DFT results

r²SCAN+D4 run on ScOI (C2/m) finished: density-of-states mass of the electrons = 3.75 mₑ, electrons' least distance to the next band, among the states near their edge = 0.01 eV, electron mass in the lightest direction = 0.93 mₑ, electron mass in the heaviest direction = 44.81 mₑ, electrons' distance to the next band at their edge = 0.03 eV, density-of-states mass of the holes = 3.19 mₑ